Calculated properties

formula	space group	system	theory	remark	result
InSbSe	Cm	-	HSE06+D3	-	average spacing between neighboring layers 7.365 Å
mercury zinc telluride (HgZn<sub>5</sub>Te<sub>6</sub>)	R3	Br atom occupying a Te lattice site (BrTe) (site 2 of 4), 1 out of 12	PBEsol+D3	doubtful	substitution energy 0.68 eV
Sb<sub>6</sub>SeTe<sub>3</sub>	Pm	-	r2SCAN	-	atomic volume 31.4 Å3/atom
TaMo5Pt10	Immm	-	r2SCAN+rVV10+SOC	-	electronic DOS in a window of about ±0.4 eV centered on the Fermi energy 0.996 states/eV per atom
intermetallic CoCu<sub>3</sub>Al<sub>5</sub> (100) surface	I-4m2	6.0 Å slab	r2SCAN	-	net magnetization 0.08 μ_B/atom
Al<sub>2</sub>S<sub>2</sub>Se	I4<sub>1</sub>md	neutral Se antisite on the S site (SeS), 40-site supercell	mBJ	-	calculated max. energy gap near E<sub>F</sub> 3.803 eV; calculated electronic gap between occupied and empty levels 3.803 eV
intermetallic MnCo<sub>2</sub>Ru<sub>3</sub>	Amm2	-	PBEsol	-	atomic volume 11.7 Å3/atom
K2NiF4-type C2S	-	Mg atom occupying a Ca lattice site (MgCa), 1 out of 10	r2SCAN	-	unit-cell parameter a 3.551 Å; lattice constant c 11.57 Å; average distance from the dopant site to its 9 nearest neighbors 2.431 Å; change in average atomic volume -1.389 %
intermetallic AuSn<sub>3</sub>	C2	neutral Au vacancy defect (VAu) (site 3 of 3), 32-site supercell	HSE06	-	electronic DOS in a window of about ±0.4 eV centered on the Fermi energy 0.386 states/eV per atom
LuWO4Cl	P-1	F substituting for Cl, 1 in 4	HISS	-	calculated max. energy gap near E<sub>F</sub> 5.448 eV; calculated electronic gap between occupied and empty levels 5.448 eV
intermetallic YAu<sub>6</sub>Al (010) surface	C2/m	6.5 Å slab	PBEsol	-	electronic DOS in a window of about ±0.2 eV centered on the Fermi energy 0.366 states/eV per atom
BeZnCuGaSe4	I-4	-	PBEsol	-	harmonic mean of the directional hole effective masses 0.287 m_0; isotropic shear modulus μ (Hill approximation) 34.19 GPa; Hill-averaged Young's modulus 88.58 GPa; highest phonon frequency at q = 0 for the cell used in the calculation 480.6 cm^-1; energy relative to the composition-weighted average of Be<sub>2</sub>CuGaSe<sub>4</sub> and Zn<sub>2</sub>CuGaSe<sub>4</sub> in their I-42m forms -2.941 meV per atom; isotropic Poisson ratio (VRH) 0.295
barium calcium copper nitride (BaCaCuN)	Cmcm	-	PBEsol	-	Debye temperature from elastic constants 271.8 K
L12 Co<sub>3</sub>V (311) surface	-	4.2 Å slab	MACE-MPA-0 (machine-learned potential)	-	γ<sub>surf</sub> 2.80 J/m²
Sn3S4Se2	C2/m	sheet, 1 layer	PBEsol+D3(BJ)	-	CBM depth below vacuum 5.23 eV
intermetallic Y<sub>3</sub>AgIn<sub>5</sub>	P31m	-	TM	-	electronic DOS in a window of about ±0.4 eV centered on the Fermi energy 0.451 states/eV per atom
potassium sodium gallium hydride (KNa<sub>2</sub>GaH<sub>6</sub>)	Fm-3m	-	HSE06	-	density 1.848 g/cm3; mean nearest-neighbor separation 2.070 Å; unit-cell parameter a 8.331 Å; avg. distance from K to its 6 NNs 2.398 Å; avg. distance from Na to its 6 NNs 2.962 Å
intermetallic La<sub>2</sub>Pt<sub>6</sub>Zn	-	(0001)-oriented slab, approximately 12 Å thick, indexed in the unit cell of the ordered structure	vdW-DF-cx	doubtful	vacuum work function 4.96 eV
Ti5GeSb2	I4/mcm	(101) surface, 4.6 Å film	PBEsol	-	electronic DOS in a window of about ±0.2 eV centered on the Fermi energy 1.322 states/eV per atom
Ge<sub>2</sub>SiSn (010) surface	Pmc2<sub>1</sub>	hydrogen-terminated film, 21.3 Å thick	PBEsol	-	valence band maximum below the vacuum level 4.09 eV
yttrium indium tin bromide (YInSnBr<sub>6</sub>)	P312	-	PBEsol	-	atomic volume 36.0 Å3/atom
Mg2Al2S2Se3	P-3m1	sheet, 1 layer	rMGGAC	-	valence band maximum below the vacuum level 5.21 eV
ScCr2AlO6	R3	neutral Sc interstitial, 40-atom cell	MGGAC	-	total spin magnetic moment of the cell 20.99 Bohr magnetons; maximum spin magnetic moment on a single atom 2.715 Bohr magnetons
Ag3Cu2Al3	P3m1	neutral Al-on-Cu antisite (next to 3 Ag and 9 Cu), 32-atom cell	PBEsol	-	electronic DOS in a window of about ±0.4 eV centered on the Fermi energy 0.310 states/eV per atom
intermetallic CaMgPd	-	(100)-oriented slab, film thickness ~14 Å	HSE06	-	electronic DOS in a window of about ±0.2 eV centered on the Fermi energy 0.347 states/eV per atom
Mg2NiAg	Fm-3m	(110) surface, 4.5 Å film	EAM (force field)	-	γ<sub>surf</sub> 0.51 J/m²
indium gallium aluminum antimonide (In<sub>4</sub>GaAlSb<sub>6</sub>)	Pmm2	Pb atom occupying an In lattice site (PbIn) (site 2 of 4), 1 out of 8	LDA	doubtful: it includes the strain energy of another functional's geometry	substitution energy 0.27 eV
Hf2NbCr2C5	R3m	neutral Nb vacancy, 40-atom cell, from the pure elements	r2SCAN	doubtful: it includes the strain energy of another functional's geometry	formation energy E<sub>f</sub> 7.01 eV
Y2CBr2	R-3m	sheet, 1 layer	optB88-vdW	-	CBM depth below vacuum 5.18 eV
scandium zinc telluride (Sc<sub>6</sub>ZnTe<sub>2</sub>)	P-62m	(10-10)-oriented surface, 6.7 Å slab	LDA	doubtful: it includes the strain energy of another functional's geometry	γ<sub>surf</sub> 1.08 J/m²
strontium arsenide (Sr<sub>2</sub>As)	I4/mmm	(100)-oriented surface, 7.1 Å slab	PBEsol	-	γ<sub>surf</sub> 0.53 J/m²
HfSbTe (100) surface	Immm	3.8 Å slab	TM	-	calculated direct gap E<sub>g</sub>,dir 0.451 eV